r²SCAN on r²SCAN+rVV10 geometries predicts that an isolated slab with 6 metal-atom layers built from bulk P21/c Hf0.5Zr0.5O2 in the (001) orientation (Hf/Zr planar ordering, 2×1 surface supercell, bare, 1 Sr_Hf and 1 V_O per 53 Å² cell, dopants in the second cation layer at the face that was at the lower vacuum level before doping) (remark: the same calculation in r2SCAN+rVV10 missed its lab check; includes a lasting rearrangement of the host) has a segregation energy from the film's middle (negative if favorable) of -0.741 eV per Sr.